HSE06-D3(BJ)//r²SCAN+rVV10 predicts that the reaction C5H7O2* + H2O → Hacac + OH* at a full inhibitor layer of acetylacetone (enol) (bound by Hacac + OH* → C5H7O2* + H2O; 3.0 per nm²) on hydroxylated m-ZrO2(-111) slab carrying 4.5 bridging OH per nm² (surface cell area 1.33 nm²) (remark: r2SCAN+rVV10 missed its lab check on layers' densities and losses) has an activation barrier (from the adsorbed state) of 1.57 eV, a transition-state energy (relative to the separated reactants) of 0.82 eV and a reaction energy (from the separated reactants to the separated products) of 0.99 eV.

RPBE//rev-vdW-DF2 gives Al(CH3CH(CH2)CH3)2(hfac) adsorbed on Al-terminated θ-CuAl2(001) (hfac: hexafluoroacetylacetonate) (remark: the same calculation in rev-vdW-DF2 missed its lab check) an adsorption energy (negative if bound) of -0.43 eV and a formation energy (against Al(s), CH4(g), H2O(g), HF(g) and H2(g)) of 15.80 eV.

transition-state theory on ωB97M-V//r²SCAN+rVV10 gives tricarbonyl(cycloheptatriene)molybdenum adsorbed on a full inhibitor layer of acetic acid (bound by AcOH + NH2* → C2H3O2* + NH3; 4.3 per nm²), less one molecule per cell, on amorphous Si3N4 with surface densities of 4.3 NH2 and 4.3 NH per nm² (surface cell area 1.16 nm²) (remark: not checked against measurements; one patch of a glass that a learned potential made; the slab has a lower form; with estimated vibrations) a Arrhenius activation energy of molecular desorption (250 °C) of 0.84 eV, a log10 of the rate constant of molecular desorption in s⁻¹ (150 °C) of 7.9, a log10 of the rate constant of molecular desorption in s⁻¹ (250 °C) of 9.8 and a log10 of the rate constant of molecular desorption in s⁻¹ (350 °C) of 11.1.

transition-state theory on r²SCAN+rVV10 predicts that the reaction O-H* + Ru(dmpd)2 → O-Ru(dmpd)* + Hdmpd (Ru(dmpd)2 = bis(2,4-dimethylpentadienyl)ruthenium) on amorphous HfO2 surface bearing 6.7 OH groups per nm² (10 Pa gas pressure, 1.19 nm² cell) (remark: this method missed its lab check on sticking probabilities; an approximate top, which may be no true saddle; one patch of a glass that a learned potential made; the saddle may be that of another motion) has a log10 of the net rate per site in s⁻¹, ignoring competing reactions (150 °C) of -5.0, a log10 of the net rate per site in s⁻¹, ignoring competing reactions (250 °C) of -2.3, a log10 of the net rate per site in s⁻¹, ignoring competing reactions (350 °C) of -2.0 and a log10 of the net rate per site in s⁻¹, ignoring competing reactions (450 °C) of -1.9.

PBEsol + defect scattering theory predicts that Ru on Cu's site in Cu (Fm-3m) has a residual resistivity in the dilute limit of 9.17 μΩ cm per at.%.

r²SCAN gives B on O's site in ferroelectric LiNbO3 (R3c) a distance from the B atom to its nearest neighbour, O (charge -1) of 1.38 Å, a displacement of the B atom from the lattice site (charge -1) of 1.57 Å, a distance from the B atom to its nearest neighbour, Nb (charge -3) of 2.08 Å and a displacement of the B atom from the lattice site (charge -3) of 0.79 Å.

GGA-PBEsol gives interstitial F at the coincidence interface of tetragonal MoSi2(110) with N-terminated TiN(111) (one impurity atom per 0.71 nm², near-coincidence match of 4:9 surface cells, in-plane rotation 0.1°, misfit accommodated by straining TiN 0.9% and 0.6%) (remark: the same calculation in r2SCAN missed its lab check; an idealized interface, with no sites tried inside the TiN; the fracture surfaces are metastable) a Rice-Wang change in the work of separation per solute atom (negative if embrittling) (solute on the MoSi2 fracture surface) of -1.68 eV.

GGA-PBEsol gives fluorine at the coincidence interface joining Rh(111) to bcc Ta(110) (Γ = 1/0.75 atoms/nm², 6:5 interface supercell, twisted by 19.5°, Ta lattice strained -0.4% and -2.4%) (remark: not checked against measurements; an idealized interface, with no sites tried inside the Ta) a segregation energy from a substitutional site in bulk Rh (negative if bound) (most stable site) of -2.53 eV.